formula & system & theory & result \\
\hline
transition state 1 of the SiHF$_{2}$-GeH$_{3}$ + HF$_{2}$⁻ reaction in water (Si–Ge scission, cluster model of SiGe) & 3 further explicit waters, etchant at 1 mol/L, associative path; at this point: Si-F forms & ωB97M-V/SMD//B3LYP-D4 & Wiberg bond index (WBI) for the Si-Ge bond to the departing group 0.94; central Si atomic charge (IAO) 1.35 e; IAO partial charge of the leaving germanium atom 0.18 e; Si-F WBO (bond being formed) 0.14 \\
intermediate in the aqueous oxidation of the Si-Ge bond of SiH2F-GeH3 (a cluster model of SiGe) by H2O2 & 3 further explicit waters, etchant at 1 mol/L, multistep oxidation; at this point: adduct & ωB97M-V/SMD//B3LYP-D4 & Wiberg bond index (WBI) for the Si-Ge bond to the departing group 0.91; central Si atomic charge (IAO) 0.96 e; IAO partial charge of the leaving germanium atom 0.14 e; WBI of the newly formed Si–O bond 0.41 \\
intermediate in the aqueous oxidation of the Si-Ge bond of SiH(GeH3)F-GeH3 (a cluster model of SiGe) by peracetic acid & 3 further explicit waters, etchant at 1 mol/L, multistep oxidation; at this point: adduct & ωB97M-V/SMD//B3LYP-D4 & Wiberg bond index (WBI) for the Si-Ge bond to the departing group 0.92; central Si atomic charge (IAO) 0.83 e; IAO partial charge of the leaving germanium atom 0.18 e; WBI of the newly formed Si–O bond 0.35 \\
the first transition state in the aqueous cleavage of the Si-Ge bond of SiH(GeH3)F-GeH3 (a cluster model of SiGe) by water & 3 further explicit waters, in pure water, associative path; at this point: Si-O forms and 2 H transfers & ωB97M-V/SMD//B3LYP-D4 & Wiberg bond index (WBI) for the Si-Ge bond to the departing group 0.93; central Si atomic charge (IAO) 0.86 e; IAO partial charge of the leaving germanium atom 0.15 e; Si-O WBO (bond being formed) 0.44 \\